LDA predicts that layered hexagonal (flat-constrained) Ga0.75Sc0.25N anion-doped with O on 6.25% of anion sites and charge-compensated by vacancies on 2.08% of cation sites (σ = 0, single SQS configuration, Ga35Sc12N45O3) (remark: not checked against measurements) has a ΔE vs. wurtzite (B4) of 227.0 meV per formula unit.
PBEsol gives lutetium-doped Al0.67Sc0.33N, rocksalt phase, doping level 8.33% of cation sites (σ = 0, single SQS configuration, Al28Sc16Lu4N48) (remark: the same calculation in r2SCAN+rVV10 missed its lab check) a ΔE vs. wurtzite (B4) of 28.3 meV per formula unit.
LDA gives the layered hexagonal polymorph of Al0.67Sc0.33N (kept unbuckled) with zinc on 6.25% of the metal sites and 2.08% of the nitrogen sites vacant for charge balance (σ = 0, single SQS configuration, Al29Sc16Zn3N47) (remark: not checked against measurements) a ΔE vs. wurtzite (B4) of 35.0 meV per formula unit.
r²SCAN gives zinc-blende-type Al0.75Sc0.25N alloyed with Zr, with cation-site fractions of 12.5% Zr and 4.17% compensating vacancies (σ = 0, single SQS configuration, Al28Sc12Zr6N48) (remark: not checked against measurements) a ΔE vs. wurtzite (B4) of 155.4 meV per formula unit.
PBEsol predicts that zinc-blende-type Al0.67Sc0.33N alloyed with La at a cation fraction of 8.33% (σ = 0, single SQS configuration, Al28Sc16La4N48) (remark: not checked against measurements) has a ΔE vs. wurtzite (B4) of 116.8 meV per formula unit.
HSE06 on r2SCAN+rVV10 geometries predicts that zinc-blende-type AlN alloyed with Er at a cation fraction of 8.33% (σ = 0, single SQS configuration, Al44Er4N48) (remark: not checked against measurements) has a ΔE vs. wurtzite (B4) of 64.3 meV per formula unit.
r²SCAN gives cubic rocksalt (B1) AlN doped with hafnium on 18.8% of the cation sites, charge-balanced by vacancies on 6.25% of the cation sites (σ = 0, single SQS configuration, Al36Hf9N48) (remark: the same calculation in r2SCAN+rVV10 missed its lab check) a ΔE vs. wurtzite (B4) of 193.0 meV per formula unit.
LDA predicts that zinc blende AlN co-doped with 25% Ca and 25% Ti on the cation sites (σ = 0, single SQS configuration, Al24Ca12Ti12N48) (remark: not checked against measurements) has a ΔE vs. wurtzite (B4) of 148.2 meV per formula unit.
r²SCAN gives Zn-V co-doped h-BN-like AlN (33.3% Zn, 16.7% V of cation sites), constrained to be planar (σ = 0, single SQS configuration, Al24Zn16V8N48) (remark: not checked against measurements) a ΔE vs. wurtzite (B4) of 189.9 meV per formula unit.
r²SCAN predicts that h-BN-like bulk AlN (layers kept flat) with 25 cat.% B filling consecutive basal planes one at a time (unstrained Al36B12N48 supercell) (remark: not checked against measurements) has a ΔE vs. wurtzite (B4) of 565.5 meV per formula unit.
HSE06 on r2SCAN+rVV10 geometries gives ZnO:Be (16.7 cat%), layered hexagonal structure with the layers fixed flat (σ = 0, single SQS configuration, Zn40Be8O48) (remark: not checked against measurements) a ΔE vs. wurtzite (B4) of 177.3 meV per formula unit.
r²SCAN predicts that rock salt Al0.83Sc0.17N with compensating vacancies on 2.08% of the cation sites and compensating vacancies on 2.08% of the N sites (σ = 0, single SQS configuration, Al39Sc8N47) (remark: the same calculation in r2SCAN+rVV10 missed its lab check) has a ΔE vs. wurtzite (B4) of 196.6 meV per formula unit.